Calculated properties

compound	space group	method	remark	magnetization M [μB/atom]
inverse spinel FeGa2O4	Imma	r2SCAN+U+rVV10	-	0.00
monoclinic Zn2Fe(PO4)2	P21/c	r2SCAN+U	-	0.00
ErTa3C4	Cmmm	r2SCAN	4f moments left out	0.00
hexagonal Sc2GaTe	P63/mmc	r2SCAN	-	0.00